First-principles data

## native oxide of tungsten, modeled as amorphous WO₃ with 4.1 OH per nm², reaction O-H* + Hf(MeCp)2Me2 → O-Hf(MeCp)2Me* + CH4 (Hf(MeCp)2Me2 = dimethylbis(methylcyclopentadienyl)hafnium), 1.46 nm² surface unit cell
ωB97M-V//r2SCAN+rVV10 results
remark: r2SCAN+rVV10 missed its lab check on barriers; one patch of a glass that a learned potential made
ΔETS (vs. separated reactants): -0.65 eV